r²SCAN run on Sr3Ag4Ga4 [Immm], (011) surface finished: work function = 2.9 eV